DFT results

A pair made of substitutional Au and substitutional Bi in diamond cubic silicon (charge -1, spin 1/2, about C1 symmetry, nucleus: Bi with 3 Si at 2.62 Å and 1 Au at 2.78 Å, part of the defect, 3.81 Å from the atom with the most spin) was studied in HSE06 hybrid DFT (remark: the isotropic part lacks core polarization), where its bismuth-209 hyperfine principal value, smallest by magnitude equals -160 MHz, its ²⁰⁹Bi hyperfine tensor eigenvalue middle in magnitude equals -161 MHz and its largest-magnitude principal value of the ²⁰⁹Bi hyperfine tensor equals -165 MHz.